Task: estimate the rev-vdW-DF2 result for solid Ga2(dmae)2(Me)4 (molecular crystal, space group Pna21, hypothetical packing copied from the In analogue).
Answer: mean Ga-O bond length 2.030 Å, mean Ga-C bond length 1.984 Å, mean Ga-N bond length 2.443 Å, shortest intermolecular H-H contact 2.26 Å, shortest intermolecular C-H contact 2.88 Å and shortest intermolecular C-C contact 3.67 Å